orthorhombic aluminum chloride oxide (Pmmn), atomically thin sheet, 2-layer; PET-OMat-S+D3(BJ) (machine-learned potential); energy of cleavage 0.24 J m-2
tetragonal YPaO4 (yttrium protactinium oxide) (I4_1/amd), (110) surface plane, 7.5 Å thick layer; GGA-PBEsol; specific surface energy 1.30 J m-2